Simulation summary

Task: estimate the rev-vdW-DF2//r²SCAN+rVV10 result for the reaction Ir(acac)* → Ir(acac)(g) at the added Ir atom (originally bonded to 3 Ir) on Ir(111) with an adatom (1.59 nm² cell) (remark: not checked against measurements).
Answer: ΔE$_{des}$ of the etch product 5.28 eV